First-principles data

crystal  case  theory  remark  result
the gas-phase ligand exchange Ru(C2H5)Cp(CO)2 + SiH2Cl2 → RuHCp(CO)2 + SiHCl2CH2CH3  -  PW6B95-D3(BJ)//ωB97X-D3(BJ)  not checked against measurements  ΔHr(T = 298 K) -80.7 kJ/mol
gas-phase reaction ReO3(OtBu) → ReO3(OH) + Me2C=CH2  -  ωB97M(2)//PBE0-D3(BJ)  not checked against measurements  298 K reaction enthalpy 94.2 kJ/mol
the gas-phase reaction InH2(iPr) → InH3 + propene  -  ωB97M(2)//PBE0-D3(BJ)  not checked against measurements  298 K reaction enthalpy 81.9 kJ/mol
the gas-phase reaction AlHMe2 + NH3 → AlMe2(NH2) + H2  -  CCSD(T)//PBE0-D3(BJ)  not checked against measurements  298 K reaction enthalpy -90.8 kJ/mol
gas-phase reaction ZnI2 + HF → ZnFI + HI  -  ωB97M(2)//PBE0-D3(BJ)  not checked against measurements  298 K reaction enthalpy 84.5 kJ/mol
gas-phase ligand exchange SiH2Cl2 + Al(N(CH3)2)3 → SiHCl2N(CH3)2 + AlH(N(CH3)2)2  -  PBE0-D3(BJ)//ωB97X-D3(BJ)  not checked against measurements  ΔHr(T = 298 K) -2.4 kJ/mol
gas-phase reaction Al(iPr-amd)(C2H5)2 → Al(C2H5)2 + iPr-amd  iPr-amd: N,N'-diisopropylacetamidinate  RPBE//PBE0-D3(BJ)  not checked against measurements  ΔHr(T = 298 K) 412.0 kJ/mol
gas-phase reaction CH3N(CH3)CH2C(CH3)O → CH3N(CH2)CH3 + CH3CO  -  PBE0-D3(BJ)  not checked against measurements  ΔHr(T = 298 K) 298.2 kJ/mol; ΔrS at 298 K, 1 bar 193 J/(mol K)